Computed values

At the HSE06 level, a N-on-Al antisite (N_Al) in wurtzite aluminum nitride (space group #186) (μ_tot(q = 0) = 0 μB, μ_tot(q = -1) = 1 μB, q = 0 in a metastable atomic configuration) (remark: a lower electronic state was found; such barriers missed their lab check, and real ones can be far lower) shows a classical barrier to electron trapping by the defect in charge state 0, from configuration-coordinate curves of 1.48 eV, an activation barrier for capture of an electron at charge 0, Marcus model of 0.96 eV, a ΔE_b for hole capture, q = -1 (classical, from potential energy curves along the configuration coordinate) of 0.69 eV and a nonradiative hole capture barrier in the Marcus approximation, charge state -1 before capture of 0.40 eV.
At the HSE06 level, ZnInGaO4 (indium gallium zinc oxide) (space group #160) (chemically ordered configuration) shows an In-O bond length (6 nearest O atoms) of 2.19 angstrom and an In–O stretching force constant for the 6 nearest O neighbors of 4.1 eV/Å².
According to HSE06, a P atom occupying an Al lattice site (P_Al) in corundum (alumina) (charge -3, spin 1/2, about C1 symmetry, nucleus: Al with 6 O at 1.83 to 1.98 Å, 4.49 Å from the atom with the most spin) (remark: this charge is never the stable one; the isotropic part lacks core polarization) has an isotropic component of the aluminum-27 hyperfine interaction of 19.2 MHz and a ²⁷Al anisotropic hyperfine constant b (A∥ = a + 2b) of 1.21 MHz.
At the rev-vdW-DF2 level, one Cl atom filling a single Si vacancy 0.6 Å beneath the Co/Si-terminated (100) facet of CoSi (chlorine relaxes away from the ideal site) (remark: this method missed its lab check on pure metals; the clean slab may be magnetic) shows a substitution energy of Cl for Si (Cl referenced to gas-phase HCl minus ½ H2, Si to solid Si) of 1.19 eV.
According to r2SCAN+rVV10//rev-vdW-DF2, the dissociation of adsorbed CCHCHC into adsorbed CHCHC and C on Si/Ti-terminated C54 TiSi2(131) (a < b < c setting) (remark: not checked against measurements; the surface itself rearranges) has a reaction energy for separately adsorbed reactants and products of 0.39 eV.
At the ωB97M-V/SMD//B3LYP-D4 level, the second transition state in the aqueous cleavage of the Si-Ge bond of Si(GeH3)(OH)2-GeH3 (a cluster model of SiGe) by HF with HCl (3 further explicit waters, etchant at 1 mol/L, its parts already together, associative path; at this point: Si-Ge breaks) shows a bond order (Wiberg) of the Si–Ge linkage to the departing fragment of 0.19, an IAO net charge q(Si) of the central atom of 1.52 e and an IAO charge q(Ge) of the leaving atom of -0.36 e.
At the r2SCAN+rVV10 level, the reaction N2(g) → N2* (addition to dangling bonds; one N atom bonds to each site) at an atom of a step's edge and the lower terrace's nearest (bare C and bare Si) on H-precovered 4H-SiC(0001) surface with bilayer steps, bare only where the reaction needs open sites (2.62 nm² surface cell) shows a ZPE(product) − ZPE(separated reactants) of 0.08 eV.
At the r2SCAN+rVV10 level, the reaction P-O + HCl → P-Cl + H-O of one molecule with one P-O bond in glassy phosphosilicate network of composition Si32P4O74 with 0.125 P atoms per Si (one bond selected for low E_TS, r = 1.6 Å, CN(attacked P) = 4 O, CN(leaving O) = 2 P, θ(P–O–P) = 133°) (remark: not checked against measurements; the glass is a bond-switching model) shows a pre-reactive complex energy relative to the separated reactants (free molecule and empty glass) of -0.34 eV.
At the RPBE on r2SCAN geometries level, interstitial C at the intrinsic stacking fault on (111) in Cu (space group Fm-3m) (remark: not checked against measurements) shows a segregation energy for the most stable site in the planar fault, with negative values meaning binding of -0.166 eV.
According to r2SCAN, a Ga atom (bonded to 4 O; 3.15 Å from the defect) at interstitial H (charge -1; as H on metal; nearest metals In at 1.9 Å, Zn at 1.9 Å, Zn at 2.4 Å, In at 2.5 Å and Ga at 3.2 Å) in amorphous InGaZnO_x (In/Ga/Zn molar ratio 5/1/6) (remark: not checked against measurements; a learned potential made the glass; usually not the lowest form at this charge; without the cell's charged background, about 0.2 eV higher per unit of positive charge; with the core hole its sign may differ) has an initial-state Ga 1s core-level binding energy shift relative to the Ga average in the defect-free film of -0.01 eV and an initial-state ΔBE(Ga 1s) vs. the same atom without the defect of -0.20 eV.
According to optB88-vdW//rev-vdW-DF2, decomposition of adsorbed IrH(PF3) to adsorbed IrH and adsorbed PF3 on Al/Ir-terminated IrAl(110) (remark: this method puts whole depositions too far uphill) has a reaction energy for separately adsorbed reactants and products of 0.36 eV.
According to LC-ωPBE-D3(BJ)/SMD//B3LYP-D4, the aqueous reaction with reactants H2O and GeHF2(SiH3) and products GeHF2(OH) and SiH4 (un-ionized molecules at 1 M in pure water, without explicit solvation) (remark: checked against only a few measurements) has a Δ_rG(25 °C) of -27.2 kJ mol⁻¹.
At the HSE06 level, a regular O atom near the interface of amorphous Al2O3 on amorphous InGa3Zn2O8 (6.3 Å into the amorphous InGa3Zn2O8 from interface 1, total charge +1, reaction: O-H → H on another O, sought towards the channel's middle) (remark: one path at one site in one model; not checked against measurements) shows a forward activation energy of 0.75 eV, a reverse activation energy of 0.58 eV and an energy difference between final and initial states, E_f − E_i of 0.17 eV.
According to rev-vdW-DF2, a 6-atom Cu cluster on hydroxylated monoclinic HfO2(-111), with 2.3 terminal OH and 2.3 bridging OH per nm² (before reaction with the surface) (remark: the same calculation in r2SCAN+rVV10 missed its lab check) has an energy of the heaped or upright form less the flat-lying form of -0.05 eV.
At the DD-PBE0 level, interstitial hydrogen in amorphous indium zinc oxide (In:Zn = 5:1) (E_F at the CBM, referenced to ½H2) (remark: a learned potential made the glass; the activation energy is too high, to judge by measurements) shows a SD over samples of E_f,min + E_m,LR, q = +1 of 0.11 eV.
At the HSE06 on r2SCAN geometries level, a Zn atom (bonded to 4 O; 3.62 Å from the defect) at interstitial H (charge +1; as a hydroxyl; nearest metals Zn at 2.4 Å, In at 2.5 Å, In at 2.7 Å, Ga at 3.0 Å and In at 3.0 Å) in amorphous In-Ga-Zn oxide (In:Ga:Zn = 3:1:2) (remark: such values missed their lab check; a learned potential made the glass) shows a C_Q(⁶⁷Zn) of 22.2 MHz.